At the r²SCAN level, W (Im-3m) (under a constant hydrostatic pressure of 4 GPa, in tension along [111], other stresses relaxed, stress and strain counted from the hydrostatic state) shows a bond length d of the most stretched W–W pair at a tensile strain of 27.5% of 3.483 Å and a bond length d of the most stretched W–W pair at a tensile strain of 30% of 3.551 Å.